- Cl at the Σ7 symmetric tilt GB with (321) boundary plane and [-111] rotation axis in fcc Cu, solute at the most compressed Cu site of the GB, 1 atom per 0.96 nm²: DFT (r2SCAN) (remark: this method missed its lab check) E_seg relative to a substitutional site in bulk Cu (negative if bound) -1.02 eV
- W at the coincidence interface of Cu(111) with β-Si3N4(0001), substituting on the most open Cu site, one solute atom per 0.50 nm², matched at 9:1 surface cells, rotated by 0°, Si3N4 strained by -0.3% and -0.3%: DFT (r2SCAN) (remark: not checked against measurements; an idealized interface, with no sites tried inside the Si3N4) E_seg relative to a substitutional site in bulk Cu (negative if bound) 0.47 eV
- Pt at the coincidence interface of Cu(111) with bcc Ta(110), substituting on the most open Cu site, one solute atom per 0.78 nm², matched at 14:10 surface cells, rotated by 10.2°, Ta strained by 3.1% and -2.7%: DFT (r2SCAN) (remark: not checked against measurements; an idealized interface, with no sites tried inside the Ta) E_seg relative to a substitutional site in bulk Cu (negative if bound) -0.73 eV
- cobalt at the coincidence-lattice interface between the (001) faces of Cu and TiN, on the highest-compression Cu site, 1 solute per 0.83 nm², 13:9 surface-cell ratio, 33.7° in-plane rotation, TiN under 1.5% and 1.5% strain: DFT (r2SCAN) (remark: not checked against measurements; an idealized interface, with no sites tried inside the TiN) E_seg relative to a substitutional site in bulk Cu (negative if bound) 0.05 eV